Simulation summary

crystal  case  theory  remark  E_B of occupied level 15 (numbered from the HOMO, degenerate levels grouped) [eV]  E_B of occupied level 16 (numbered from the HOMO, degenerate levels grouped) [eV]  E_B of occupied level 17 (numbered from the HOMO, degenerate levels grouped) [eV]  E_B of occupied level 18 (numbered from the HOMO, degenerate levels grouped) [eV]  E_B of occupied level 19 (numbered from the HOMO, degenerate levels grouped) [eV]  E_B of occupied level 20 (numbered from the HOMO, degenerate levels grouped) [eV]
gaseous BCl2(OtBu)  name: (tert-butoxy)dichloroborane  G0W0@ωB97X-D3(BJ)//ωB97X-D3(BJ)  not checked against measurements  20.2  23.0  25.4  25.5  26.1  32.3